DFT results

According to HSE06, monoclinic RaBaPbTeO6 (P21/m) has a computed E_gap of 3.06 eV.
At the PBEsol+U+V (U and V by linear response) level, tetragonal Rb3FeO2 (P42/mnm) (element: Fe) shows a PBEsol+U+V max. site moment of 2.70 μB.
At the PBE level, hexagonal Hf5Ir3 (P63/mcm) shows a computed E_gap of 0.00 eV.
According to r2SCAN, orthorhombic CaB2O4 (Ama2) has a density of 3.32 g/cm^3, a signed distance to the hull of all other phases (positive above) of 44 meV/atom and a cohesive energy E_c of 6.58 eV per atom. In the lab, CaB2O4 (calciborite, Pccn) shows a density of 2.87 g/cm³ (single crystal, X-ray density, X-ray diffraction).
At the r²SCAN+rVV10 level, cubic ordered CsSr0.5Ca0.5Br3 (Fm-3m) shows a computed minimum direct energy gap of 5.01 eV.
At the PBE level, CaZn2Ge2 (I4/mmm) shows a formation energy from the elements of -0.32 eV per atom.
According to r2SCAN, monoclinic AgPdF4 (P21/c) has a mean atomic volume of 13.4 A^3/atom.
According to r2SCAN, tetragonal BaSrZnF6 (I4mm) has a mean atomic volume of 14.4 A^3/atom.
According to PBE, Cs3Ag2Au (Immm) has a density of 4.04 g/cm^3, a signed distance to the hull of all other phases (positive above) of 64 meV/atom and a cohesive energy E_c of 1.75 eV per atom.
At the HSE06 level, CsInI2 (R-3m) shows a computed minimum direct energy gap of 3.33 eV.
At the r2SCAN level, hexagonal Na5CaSiP (P-6m2) shows a formation energy from the elements of -0.30 eV per atom.
At the r2SCAN level, Ba2PdO2F2 (I4/mmm) shows a G of 40 GPa and a modulus of elasticity of 104 GPa.
According to r²SCAN+rVV10, rhombohedral ThOI (R-3m) has a magnetic moment of 0.00 Bohr magnetons per atom.
At the a test of r²SCAN+U's magnetic order (no splitting calculated) level, orthorhombic Ni2O3 (Fddd) shows an average altermagnetic spin splitting (HSE06) of 0.000 eV.
According to r²SCAN+U, orthorhombic ZnNiF4 (Cmmm) has a highest magnetic moment on any atom of 1.75 μB, a magnetic polarization J of 0.00 T and an energy of the lowest non-ferromagnetic order relative to the ferromagnetic state of -1 meV per magnetic atom.
According to r2SCAN, cubic ordered Ba0.25Ca0.75O (Pm-3m) has a computed E_gap of 2.75 eV.
At the r²SCAN+rVV10 level, tetragonal EuOI (P4/nmm) (remark: the magnetic order is undecided) shows a magnetic moment of 2.00 Bohr magnetons per atom.
At the r²SCAN+D4 level, monoclinic Y3BiSe2S4 (P21/m) shows a mean atomic volume of 28.3 A^3/atom.
According to r2SCAN, cubic GdPd2Pb (Fm-3m) has a G of 17 GPa and a modulus of elasticity of 49 GPa.
According to r²SCAN+rVV10, monoclinic Ca2BCN (Cm) has a formation energy from the elements of -0.83 eV per atom.
According to r²SCAN+U, orthorhombic Li2CoO3 (Fdd2) has a computed minimum direct energy gap of 1.73 eV.
According to PBEsol against the same mixture, rhombohedral ZnPdF6 (R-3) (compare: mixture) has an E(compound) − E(competing-phase mixture) in PBEsol of -71 meV/atom.
At the derived from VASP (r²SCAN) and from the RPA on formation and cohesion (on r²SCAN's orbitals) level, WC-type NbN shows a ΔE_f(RPA) − ΔE_f(DFT) of 0.11 eV per atom.
According to r2SCAN, L10 MnPt has a highest magnetic moment on any atom of 4.04 μB, a magnetic polarization J of 0.00 T, a magnitude of the spin polarisation P at the Fermi energy of 0.0 % and an energy of the lowest non-ferromagnetic order relative to the ferromagnetic state of -184.8 meV per magnetic atom. Measurements on MnPt (P4/mmm) find an ordered moment of 4.3 μB (tetragonal, for Mn, 290 K).